Computed values

The (11-20) surface of hexagonal TaN [P-6m2, No. 187] (7.3 Å thin film) was studied in PBE, where its workfunction equals 4.42 eV. When TaN (phase not stated) is measured, the work function is 4.3 eV (film, approximate, gate metal). The (100) surface of PdNiSi2 [Pmn21] (6.8 Å film) was studied in PBE, where its average nearest-neighbor distance equals 2.302 angstrom, its film thickness measured between the outermost atomic centers equals 5.018 angstrom and its shortest interatomic distance equals 2.227 angstrom.